- cuprite Cu2O, substitutional F impurity at the O site (F_O), 1 in 8: r²SCAN+rVV10 (remark: doubtful: it includes the strain energy of another functional's geometry) ΔE_sub 1.41 eV
- hcp Fe [P6_3/mmc], (10-10) surface, 17.0 Å film: revPBE (remark: doubtful) density of states within about 0.2 eV of the Fermi energy 1.583 states/eV per atom